LDA run on InCuAgY in F-43m, #216 finished: density of states within about 0.4 eV of the Fermi level = 0.374 states/eV per atom
r2SCAN run on ordered Cd0.8Hg0.2S0.6Te0.4(010) slab in Cm, #8, 8.6 Å slab finished: electron affinity = 4.05 eV
r2SCAN run on V2Pd3 in Cmcm finished: volume = 14.1 Å³ per atom
r2SCAN run on Co3YLa7 in P3, #143, neutral Y antisite on the La site (Y_{La}) (site 3 of 3), 33-atom supercell, elemental reference states finished: defect formation energy = 0.07 eV
PET-MAD-S 1.6 (machine-learned potential) run on Ti2Sc2Ge2N in I4/mmm, #139 finished: energy of formation = -1.23 eV per atom
HISS run on In2CuLa(110) slab in Cmcm, #63, 8.3 Å slab finished: calculated band gap = 0.00 eV
SCAN run on ordered NaAlS0.5Se1.5 in C2, #5, Sb replacing S (Sb_{S}), site fraction 1/6 finished: net spin moment of the cell = 1 μB, largest spin moment on one atom = 0.304 μB
r2SCAN run on Mo2W3Nb3 in R-3m, #166, neutral Mo-site vacancy (V_{Mo}), cell size N_atoms = 32 finished: mean outward shift of the defect site's first shell of neighbours = -0.028 Å, largest shift of a host atom = 0.077 Å
SOGGA run on Zn3TiSc2(110) slab in P4/mmm, #123, 13.7 Å slab (remark: doubtful: it includes the strain energy of another functional's geometry) finished: surface energy = 1.70 J/m²
HSE06 run on SnW2TaS8, P replacing S (P_{S}) (next to 3 W) in a sheet, site fraction 1/32 finished: substitution energy = 1.61 eV
optB88-vdW run on PdN2O6 in P2_1/c, #14, nanosheet, 1-layer slab finished: hole mass (harmonic mean over directions) = 3.201 m_e
r2SCAN run on NaSe in P6_3/mmc, #194, Cl replacing Se (Cl_{Se}), site fraction 1/16 (remark: doubtful) finished: calculated widest gap near the Fermi level = 0.674 eV
r2SCAN run on RhIr(110) slab in Pmmn, #59, 4.4 Å slab finished: work function = 5.35 eV
r2SCAN run on Hf4NbC2N3 in C2/m, neutral N vacancy (next to 6 Hf), 30-atom cell finished: mean outward shift of the defect site's first shell of neighbours = 0.057 Å, largest shift of a host atom = 0.084 Å
AM05 run on Al6Fe in Cmcm, #63 finished: density of states within about 0.4 eV of the Fermi level = 0.337 states/eV per atom
MACE-MPA-0 (machine-learned potential) run on Ga2VZr6 in P-62m, #189 finished: elastic constant C44 = 53.60 GPa, Poisson's ratio (Hill average) = 0.334, longitudinal speed of sound in a polycrystal = 4.475 km/s, transverse speed of sound in a polycrystal = 2.233 km/s, elastic Debye temperature = 273.5 K